DFT results

## Sr2SeH2 (I4/mmm), +4.5% shear strain between [110] and [001]
hybrid DFT (HSE06) results
calculated band gap: 3.13 eV

## monoclinic Cd<sub>4</sub>MgZnSe<sub>5</sub>Te (Cm), biaxial ε<sub>∥</sub> = -3%, (001) plane
N12 results
calculated band gap: 0.69 eV

## orthorhombic Ca<sub>2</sub>Fe<sub>4</sub>B<sub>4</sub>ON (Cmmm)
PBEsol+SOC results
calculated band gap: 0.00 eV

## rhombohedral La<sub>2</sub>Al<sub>2</sub>Se (lanthanum aluminum selenide) (R-3m)
hybrid DFT (HSE06) results
calculated band gap: 0.00 eV

## Cd3HgSTe3 (P3m1)
HISS+SOC results
calculated band gap: 0.64 eV

## trigonal InAl<sub>3</sub>N<sub>2</sub>As<sub>2</sub> (P3m1), biaxial ε<sub>∥</sub> = +1%, (11-20) plane
DFT (r2SCAN) results
calculated band gap: 0.00 eV

## tetragonal CsAlO<sub>2</sub> (caesium aluminate) (I4<sub>1</sub>/amd)
rVV10 results
calculated band gap: 4.19 eV

## La2Y4SnSiC2 (I4/mmm)
hybrid DFT (HSE06) results
calculated band gap: 0.00 eV